Computed values

formula; space group; functional; remark; result
Si4VW; C2/m, No. 12; LAK; -; atomic volume 13 Å3/atom
A15 Mo3Si; -; DFT (PBEsol); without LO-TO splitting; highest phonon wavenumber at q = 0 (without LO–TO splitting) 339 1/cm